Formula; Symmetry; Method; Result
WCs2Cl2F4; C2/m, no. 12; r2SCAN+U+rVV10; electron mass parallel to the b-axis 8.5 mₑ
Ag2NO3Cl; Pnma, no. 62; r2SCAN meta-GGA; "electron mass parallel to the b-axis 0.65 mₑ; electron effective mass along [100] 2.4 mₑ; electron effective mass along [001] 8.4 mₑ"
(NH4)2V(NH3)Cl5; Pnma; r2SCAN+U+rVV10; "electron effective mass along [100] 4.0 mₑ; electron effective mass along [001] 4.8 mₑ"
TaTe2Br6; P-1, no. 2; r2SCAN+rVV10; "electron effective mass at 2° from the a axis 1.2 mₑ; electron effective mass m_e* at 8° from the (001) normal 9.4 mₑ; effective mass of electrons at an angle of 9° to the crystallographic b axis 38 mₑ"
Pa2SCl8; C2/m, no. 12; r2SCAN+rVV10; "electron effective mass along [100] 8.3 mₑ; electron mass parallel to the b-axis 13 mₑ"
TlN2O6; P1, no. 1; r2SCAN meta-GGA; "electron effective mass at 8° from the a axis 2.2 mₑ; electron mass 16° off the [01−1] direction 3.5 mₑ; electron mass 14° off the [1−1−1] direction 4.8 mₑ"
Mn6OF11; C2, no. 5; r2SCAN+U; "electron mass parallel to the b-axis 0.64 mₑ; electron effective mass along [100] 1.7 mₑ"
TlBS3; Cc, no. 9; r2SCAN meta-GGA; "electron effective mass m_e* at 10° from the (001) normal 0.37 mₑ; electron mass parallel to the b-axis 0.47 mₑ; electron effective mass at 10° from the a axis 1.0 mₑ"
VZr2NaF11; C2/m, no. 12; r2SCAN+U; electron effective mass along [001] 2.1 mₑ
ScYNa2Te4; P2/m, no. 10; r2SCAN+rVV10; "electron mass parallel to the b-axis 0.48 mₑ; effective mass of conduction electrons along a direction inclined 6° to the reciprocal lattice vector a* 0.64 mₑ; electron effective mass along a direction 6° from [001] 1.0 mₑ"
Pa2CrCaO8; Cmmm, no. 65; r2SCAN meta-GGA; electron effective mass along [100] 2.0 mₑ
CuKRb2Cs2Sb2; R-3m, no. 166; r2SCAN+rVV10; "m_e* (∥ ab) 0.27 mₑ; electron effective mass along [001] 0.20 mₑ"